First-principles data

Within r²SCAN+D3(BJ), a sheet of TiSn2TaS8 [P2/m] (3 layers) is found to have a mean distance to the nearest neighbour of 2.469 Å, a height between the outermost atoms of 14.62 Å and a mean spacing of the layers of 5.819 Å. Neutral Al_Sc (site 1 of 2) in ordered Sc0.5Ga0.25Al0.25N [Pm] (simulation box of 32 atoms) was studied in DFT-HSE06, where its theoretical widest gap near the Fermi level equals 3.872 eV and its theoretical gap between filled and empty levels equals 3.872 eV. BaAgSbSe3 [P2_1/m] was studied in DFT-r2SCAN, where its theoretical smallest direct gap equals 1.054 eV. Within rVV10, Zr_Pt in PtTe [R-3m] (on 1 of 14 sublattice sites) is found to have a density of states within about 0.4 eV of the Fermi level of 0.533 states/eV per atom. Within vdW-DF2, the (11-20) surface plane of MgSc2Se [R-3m] (slab thickness = 3.6 Å) (remark: doubtful: it includes the strain energy of another functional's geometry) is found to have a surface energy of 0.76 J/m2. Within r²SCAN+rVV10, the (100) surface plane of Rb2NiCl5 [I4mm] (slab thickness = 17.6 Å) is found to have an electron affinity of 6.07 eV. Within DFT-HSE06, a vanadium atom occupying a Si lattice site in Hf5Si3 [P6_3/mcm] (on 1 of 12 sublattice sites) is found to have a density of states within about 0.4 eV of the Fermi level of 0.416 states/eV per atom. Ni_Rh in C15 LaRh2 [Fd-3m] (on 1 of 16 sublattice sites) was studied in DFT-HSE06, where its substitution energy equals 0.64 eV. Ni5S5O3 [Cm] was studied in DFT-PBEsol, where its formation energy equals -0.46 eV/atom. Y2Ag2MgGa2 [C2/m] was studied in PET-MAD-S 1.6 (machine-learned potential), where its volume equals 21.2 Å³/atom. Within DFT-r2SCAN, the (010) surface of MgHg2Se3 [Imm2] (12.9 Å film) is found to have an electron affinity of 4.86 eV. In_Sc (site 2 of 2) in Sc2AlN3 [Pmmn] (on 1 of 16 sublattice sites) was studied in DFT-PBEsol, where its theoretical widest gap near the Fermi level equals 0.557 eV and its theoretical gap between filled and empty levels equals 0.557 eV. Within EV93, the (010) surface plane of Sc2S2Te [Immm] (slab thickness = 10.1 Å) is found to have an ionization potential of 5.21 eV. Within DFT-HSE06, the (10-11) surface plane of RuPt [R-3m] (slab thickness = 9.3 Å) is found to have a theoretical band gap of 0.00 eV. Within DFT-r2SCAN, Ir_Co in Mn3CoSi4 [R3] (on 1 of 4 sublattice sites) is found to have a density of states within about 0.4 eV of the Fermi level of 0.460 states/eV per atom, a spin polarisation near the Fermi level of -47.41 %, a net spin moment of the cell of 24.87 μB and a largest spin moment on one atom of 2.447 μB. Ti2V2ZnAlC2 [Imm2] was studied in MACE-MPA-0 (machine-learned potential), where its formation energy equals -0.56 eV/atom. Within r²SCAN+SOC, the (100) surface plane of CaPtSiGe2 [I4mm] (slab thickness = 8.7 Å) (remark: doubtful) is found to have a density of states within about 0.2 eV of the Fermi level of 0.367 states/eV per atom. Within DFT-r2SCAN, the (101) surface plane of FeIn2S4 [I-42m] (slab thickness = 14.8 Å) is found to have an ionization potential of 5.19 eV. Te_Lu in M-type LuTaO4 (on 1 of 4 sublattice sites) was studied in DFT-r2SCAN, where its net spin moment of the cell equals 1 μB and its largest spin moment on one atom equals 0.215 μB. The (110) surface plane of CoPt8 [I4/mmm] (slab thickness = 5.8 Å) was studied in DFT-r2SCAN, where its work function equals 5.55 eV. Within vdW-DF, Sc3RuGa2Al3 [P-62m] is found to have a formation energy of -0.67 eV/atom. Cu3AgP4Se4 [Pm] was studied in PET-OMat-S (machine-learned potential), where its shear modulus (Hill average) equals 22.54 GPa, its Young's modulus (Hill average) equals 60.45 GPa, its highest zone-centre vibration of the computed cell equals 397.8 cm⁻¹, its energy of mixing from CuPSe and AgPSe in the Pnma structure equals 9.112 meV/atom, its Poisson's ratio (Hill average) equals 0.341 and its longitudinal speed of sound in a polycrystal equals 4.347 km/s. Within DFT-PBEsol, SrCuBi [P6_3/mmc] is found to have a volume of 26.7 Å³/atom. Within DFT (LDA), Mg4Ce2PtCu [Amm2] is found to have a density of states within about 0.4 eV of the Fermi level of 2.724 states/eV per atom, a spin polarisation near the Fermi level of 43.81 % and a largest spin moment on one atom of 0.654 μB.